{"formula": "amorphous InGaZnO4 of low density (5.24 g/cm³)", "case": "O atom (bonded to 1 In, 1 Ga and 1 Zn; 3.47 Å from the defect) at an O vacancy holding two H (charge +2; as one H on metal and a hydroxyl; the missing O was bonded to 1 In, 1 Ga and 1 Zn; nearest metals Ga at 1.6 Å, Zn at 2.0 Å, Zn at 3.0 Å, In at 3.0 Å and In at 3.6 Å)", "xc": "r²SCAN", "remark": "not checked against measurements; a learned potential made the glass; without the cell's charged background, about 0.2 eV higher per unit of positive charge; with the core hole its sign may differ", "initial-state chemical shift of the O 1s binding energy from its mean in the defect-free film [eV]": 0.38, "initial-state O 1s core-level shift (CLS) from the same atom's binding energy in the pristine structure [eV]": 0.08}